AlAg2Ca3 (Cmmm, orthorhombic) by WC => near-Fermi-level density of states (DOS, window half-width ≈ 0.2 eV) 0.590 states/eV per atom
Ir2Co2Sb4TeSe3 (P1, triclinic) by PET-OMat-S (machine-learned potential) => V/N 20.0 Å3/atom
NbMo3 (Fm-3m) by HSE => lowest Γ-point phonon frequency excluding acoustic modes (imaginary reported as negative) 224.9 cm^-1
Ti4CN3 (Pmmm) by PET-OMat-S (machine-learned potential) => formation energy -1.58 eV/atom
rock-salt HfN, +3.6% shear strain between [110] and [001] by GGA-PBEsol => electrical resistivity at 300 K 11.2 uOhm cm; vs lab value: unstrained HfN (cubic, Fm-3m): resistivity = 33 μΩ cm (298 K)
Ag2Pt3PdS6 (C2/m, monoclinic) by r²SCAN+SOC => formation energy -0.41 eV/atom
PtNb2Hf (P4_2/mmc, tetragonal), on the lattice of TiNb2Pt by r²SCAN => near-Fermi-level density of states (DOS, window half-width ≈ 0.2 eV) 0.598 states/eV per atom
Al6WNbTi4 (C2/m, monoclinic) by r²SCAN => mean distance d_avg of the 12 nearest atoms from the Nb site 2.824 Å